Computed values

According to DFT (PBE), rhombohedral Ge3CSi12 [R3, rhombohedral] has a ρ of 3.328 g/cm^3, an average distance from each atom to its closest neighbor of 2.247 angstrom, an a-axis lattice constant of 9.245 angstrom, a c of 11.46 angstrom, an average distance from Ge to its 4 nearest neighbors of 2.413 angstrom and an average distance from C to its 4 nearest neighbors of 2.013 angstrom.
According to DFT (PBEsol), monoclinic Zr2Ti3MoN6 [Cm, monoclinic] has a ρ of 6.819 g/cm^3, an average distance from each atom to its closest neighbor of 2.113 angstrom, an a-axis lattice constant of 13.45 angstrom, a b lattice parameter of 3.055 angstrom, a c of 6.161 angstrom and a β (conventional cell) of 103.3 degrees.
At the DFT (PBEsol) level, monoclinic Bi4P4TeS5 [P2/m, monoclinic] shows a ρ of 6.181 g/cm^3, an average distance from each atom to its closest neighbor of 2.501 angstrom, an a-axis lattice constant of 7.702 angstrom, a b lattice parameter of 3.237 angstrom, a c of 13.48 angstrom and a β (conventional cell) of 94.24 degrees.
At the r2SCAN meta-GGA level, trigonal Zn6P3I2Br [P31m, trigonal] shows a ρ of 4.434 g/cm^3, an average distance from each atom to its closest neighbor of 2.389 angstrom, an a-axis lattice constant of 6.972 angstrom, a c of 7.286 angstrom, an average distance from I to its 3 nearest neighbors of 2.787 angstrom and an average distance from Br to its 3 nearest neighbors of 2.624 angstrom.
According to DFT (PBEsol), monoclinic Cu4Bi3SbS8 [Pm, monoclinic] has a ρ of 6.263 g/cm^3, an average distance from each atom to its closest neighbor of 2.342 angstrom, an a-axis lattice constant of 6.120 angstrom, a b lattice parameter of 3.848 angstrom, a c of 14.18 angstrom and a β (conventional cell) of 90.13 degrees.
According to DFT (PBE), cubic calcium magnesium silicide (CaMgSi) [F-43m, cubic] has a ρ of 2.002 g/cm^3, an average distance from each atom to its closest neighbor of 2.920 angstrom, an average distance from Mg to its 4 nearest neighbors of 2.920 angstrom and an average distance from Ca to its 4 nearest neighbors of 2.920 angstrom.
According to DFT (PBEsol), Cu2Hf3Zr [Cm] has a ρ of 11.36 g/cm^3, an average distance from each atom to its closest neighbor of 2.616 angstrom, an a-axis lattice constant of 10.40 angstrom, a b lattice parameter of 3.189 angstrom, a c of 7.987 angstrom and a β (conventional cell) of 123.7 degrees.
At the r2SCAN meta-GGA level, cubic Zn3CdO4 [Pm-3m, cubic] shows a ρ of 7.223 g/cm^3, an average distance from each atom to its closest neighbor of 2.204 angstrom, an a-axis lattice constant of 4.408 angstrom, an average distance from Cd to its 6 nearest neighbors of 2.204 angstrom and an average distance from Zn to its 6 nearest neighbors of 2.204 angstrom.